Computed values

MACE-MPA-0 (machine-learned potential) gives the (010) surface of monoclinic ZrO2 in P21/c (10.5 Å film) an E_surf of 2.12 J m⁻². As measured, ZrO2 (monoclinic, P21/c) has a mean surface energy of 1.9 J/m² (surface enthalpy, derived from calorimetric data).